Simulation summary

DFT-r2SCAN predicts that Sr2Cu2CdGe3 (space group Amm2, orthorhombic) has a V/N of 21.8 Å³/atom.